Th2N2Te (I4/mmm, no. 139) was studied in r2SCAN+rVV10, where its shear modulus equals 45 GPa and its Young's modulus equals 115 GPa.
Within r²SCAN, SrIn2 (P63/mmc, no. 194) is found to have a shear modulus of 32 GPa and a Young's modulus of 75 GPa.